α-quartz SiO2(0001) with 9.7 geminal silanols per nm², etch step (*O)SiCl3 + HCl(g) + H2O(g) → *OH + H2O(g) + SiCl4(g) (HCl breaking the last Si-O back bond, with H2O as the proton's relay; once the site has reacted with 1 HCl), 1.44 nm² cell by transition-state theory on HSE06-D3(BJ)//r2SCAN+rVV10 (remark: r2SCAN+rVV10 missed its lab check on barriers; a higher saddle may lie on the way; a proton is already shared or passed in the adsorbed state) => log10 of the rate constant of crossing the barrier in s⁻¹ (from the adsorbed state, 250 °C) 1.1, log10 of the rate constant of crossing the barrier in s⁻¹ (from the adsorbed state, 600 °C) 6.4